r2SCAN meta-GGA gives a Zn atom (bonded to 4 O at 1.95 to 2.00 Å) in a-InGaZnO<sub>4</sub> (low density, 4.75 g/cc) (defect-free quenched configuration #5) (remark: such values missed their lab check; a learned potential made the glass) a quadrupole coupling C_Q of ⁶⁷Zn of 18.8 MHz and a field-gradient asymmetry η of 0.41.